Calculated properties

When Cu2ZnSnS4 (I-4) (+3.6% biaxial strain in the (001) plane) is calculated with r²SCAN, the calculated minimum direct band gap is 0.323 eV.
We ran rMS-RPBEl on TaRhIrAl (Pmmm) and found that its formation energy from the elements is -0.6 eV atom⁻¹.
When CrPb4 (Im-3m) is calculated with LDA (remark: not the ground state), the softest optical mode frequency at q = 0 (negative if unstable) is -34.62 1/cm.
We ran r²SCAN on B5N2P2As (Imm2) and found that its directionally averaged hole effective mass (harmonic mean) is 0.293 m₀.
When Sn3Pb2Si3 (Amm2) (at a pressure of 2 GPa) is calculated with GGA-PBEsol, the calculated E_g is 0.0 eV.
We ran WC on ZnCo2Ga (Fm-3m) and found that its density of states within about 0.2 eV of the Fermi energy is 0.580 states/eV per atom and its average Fermi velocity is 3.659 10⁵ m/s.
We ran HSE on GeSi5 (P3m1) (at a pressure of 1.5 GPa) and found that its calculated minimum direct band gap is 2.261 eV.
We ran rVV10 on SnPbCdO2Cl2 (Cm) and found that its average volume per atom is 22 A^3/atom.
We ran LDA on CsLaTe2 (R3m) and found that its calculated minimum direct band gap is 2.038 eV.
We ran r²SCAN on Al3As2Sb (P3m1) and found that its average volume per atom is 25 A^3/atom.
We ran LAK on Au2HgCl2Br2 (C2) (on the lattice of Ag2HgCl2Br2) and found that its calculated minimum direct band gap is 1.934 eV.
We ran r²SCAN on hexagonal WC (P-6m2) ((11-20) biaxial strain, ε_∥ = +3%, ε_⊥ = 0) (remark: without LO-TO splitting) and found that its highest phonon wavenumber at q = 0 (without LO–TO splitting) is 568 1/cm.
When ScPd2Si2 (I4/mmm) is calculated with RPA@r²SCAN, the formation energy from the elements is -0.8 eV atom⁻¹.
When Sc6SiGeC2 (Fm-3m) (-0.8% equibiaxial strain in (001)) is calculated with GGA-PBEsol, the density of states within about 0.2 eV of the Fermi energy is 0.451 states/eV per atom, the E(ε) − E(0) is 2.019 meV atom⁻¹ and the mean biaxial stress (tension positive) is -2.455 GPa.
When Ba2PbSnSe3S (Pm) (+2% strain along [001], no Poisson relaxation) is calculated with GGA-PBEsol (remark: without LO-TO splitting), the highest phonon wavenumber at q = 0 (without LO–TO splitting) is 189 1/cm.
We ran HSEsol on PdAuZn (Cm) (-0.75% equibiaxial strain in (001)) and found that its density of states within about 0.2 eV of the Fermi energy is 0.185 states/eV per atom, its E(ε) − E(0) is 1.326 meV atom⁻¹ and its mean biaxial stress (tension positive) is -1.801 GPa.
When Ca2AuCu3 (Cm) is calculated with HSEsol+SOC, the calculated E_g is 0.0 eV.
We ran GGA-PBEsol on BaScSn (P4/nmm) and found that its intrinsic resistivity at 300 K is 84 micro-ohm cm.
We ran GGA-PBEsol on BeAg2SnS4 (I-4) and found that its formation energy from the elements is -0.5 eV atom⁻¹.
When MgLaAuP2 (P3m1) is calculated with PET-OMAD-S (machine-learned potential), the Hill shear modulus is 36.21 GPa, the E_VRH is 94.57 GPa, the c11 is 141.4 GPa, the c12 is 54.64 GPa, the c13 is 53.49 GPa and the c33 is 125.4 GPa.
We ran GGA-PBEsol on WVO4 (Imm2) and found that its compression modulus is 117 GPa.
When BaAu3In (I4mm) is calculated with r²SCAN, the formation energy from the elements is -0.6 eV atom⁻¹.
When Nb2Ti3Ir (R-3m) (cell parameters taken from Zr2Ti3Ir) is calculated with r²SCAN, the softest optical mode frequency at q = 0 (negative if unstable) is 64.12 1/cm.
When AgGa2AsTe2 (I-4m2) (on the lattice of AgIn2AsTe2) is calculated with HLE17, the calculated E_g is 0.0 eV.
We ran HSE on CaPtCu2 (R3m) (cell parameters taken from CaNiCu2) (remark: without LO-TO splitting) and found that its highest phonon wavenumber at q = 0 (without LO–TO splitting) is 269 1/cm.
We ran r²SCAN on Ba2Ga4Se3STe4 (Pm) and found that its crystallographic density D_x is 4.836 g/cm³, its mean nearest-neighbour (NN) spacing is 2.601 Å, its lattice constant a is 6.554 Å, its lattice parameter b is 11.74 Å, its c-axis length is 6.765 Å and its ∠(a, c) of the conventional cell is 118.4 degrees.
When LaHfIr2 (P4/mmm) is calculated with vdW-DF-cx, the calculated E_g is 0.0 eV.
When Sr5MgS6 (C2/m) (under uniaxial strain of +2.4% in the [010] direction) is calculated with r²SCAN, the E(ε) − E(0) is 3.614 meV atom⁻¹ and the σ (uniaxial, tension positive) is 1.844 GPa.
We ran HSE on LaNiGa (P4/nmm) and found that its calculated E_g is 0.0 eV.
We ran LAK on Ac2SeSCl2 (P-4m2) (remark: doubtful: it includes the strain energy of another functional's geometry) and found that its mixing enthalpy with respect to F-43m AcSCl and F-43m AcSeCl is 3.594 meV atom⁻¹.
When SbTe2 (C2/m) is calculated with r²SCAN+D3(BJ)-ATM+SOC, the calculated E_g is 0.3 eV.
We ran MACE-MPA-0+D3(BJ) (machine-learned potential) on NaLa2TaS4O2 (P1) (remark: doubtful: the cell and its end members may not have kept one structure) and found that its mixing enthalpy with respect to R3 NaLa2TaO6 and R3 NaLa2TaS6 is -51.86 meV atom⁻¹.